Within PBE0-D3(BJ)//ωB97X-D3(BJ), the electron-induced heterolysis Ti(NH2)4 → Ti(NH2)3⁺ + NH2⁻ in the gas phase (remark: not checked against measurements) is found to have a thermochemical threshold at 0 K of 9.35 eV.

the gas-phase dissociation Si(NMe2)(OMe)⁺ → Si(OMe)⁺ + NMe2 was studied in ωB97M-V//ωB97X-D3(BJ) (remark: not checked against measurements), where its dissociation energy D_0 equals 1.91 eV.